DFT results

Crystal  Symmetry  System  Method  Remark  Result
monoclinic HfO2  P21/c  Ru on Hf's site, net spin 2 μB at charge +2 and 3 μB at charge +1  DD-r2SCAN  the host itself traps this carrier about as well  (2+/+) level relative to the valence band maximum 0.66 eV; (2+/+) level's depth below the conduction band minimum 5.92 eV
zinc-blende CSi  -  H interstitial defect (H_i), most favourable atomic arrangement for each defect charge  r2SCAN  not checked against measurements  (+/-) level relative to the valence band maximum 1.30 eV; pressure coefficient of the (+1/-1) transition level relative to the valence band maximum 1 meV/GPa; shift per unit pressure of the (+1/-1) trap depth measured from the conduction band edge, E_C − E_T -4 meV/GPa